DFT results

Crystal	Symmetry	Case	Method	Result
tetragonal AlW2Zn	P4/mmm, No. 123	-	GGA-PBEsol	density of states within about 0.2 eV of the Fermi level 0.654 states/eV per atom; mean Fermi velocity 5.407 10⁵ m/s
orthorhombic ordered Ge0.25Si0.75O2	Cmmm, No. 65	+0.8% biaxial strain in the (001) plane	rev-vdW-DF2	calculated band gap 3.8 eV
4H-germanium carbide	-	-1% biaxial strain in the (0001) plane	r²SCAN	volume 12 Å³/atom
orthorhombic NbO4Ru	Cmmm, No. 65	-	WC	net magnetic moment 0.0 μB/atom
monoclinic Al2BaMg2	Cm, No. 8	-	GGA-PBE	lattice constant a 13.66 Å; lattice constant b 4.472 Å; lattice constant c 10.29 Å; density 2.867 g/cm³; mean distance to the nearest neighbour 2.941 Å; β of the conventional cell 117.9 °
spinel zinc thiochromite	-	-1.5% uniaxial strain along [001], other dimensions held	PET-OMat-S (machine-learned potential)	energy relative to the unstrained cell 1.597 meV/atom; uniaxial stress, positive in tension -1.913 GPa
tetragonal ordered Ga0.4Al0.6As	I-4m2, No. 119	-1.6% biaxial strain in the (001) plane	GGA-PBE	mean electron effective mass 0.08 m_e
tetragonal Ag6InSn	P4/mmm, No. 123	+3% biaxial strain in the (001) plane	DFT-LDA	volume 17 Å³/atom